Calculated properties

Li3SbSe2Te2 [Cmm2] was studied in HISS (remark: doubtful), where its directional harmonic mean hole mass ⟨1/m$_h$*⟩⁻¹ equals 1.066 m_0.
tetragonal Li$_2$InAsS$_4$ [No. 121] was studied in PBEsol, where its K$_0$ equals 28 GPa.